Calculated properties

crystal & case & functional & isotropic ¹⁷O HFCC [MHz] & oxygen-17 anisotropic hyperfine constant b, defined by A∥ = a + 2b [MHz] & C$_{Q}$(¹⁷O) [MHz] & ∫(ρ↑ − ρ↓) dV over the atom's Voronoi cell [electrons] \\
\hline
monoclinic hafnium dioxide & Fe interstitial, charge +3, spin 3/2, about Ci symmetry, nucleus: O with 1 Fe at 1.84 Å and 3 Hf at 2.17 to 2.23 Å, 1.84 Å from the atom with the most spin, mean of 2 alike & DD-PBE0 on HSE06 geometries & -1.84 & 2.62 & -4.03 & 0.008 \\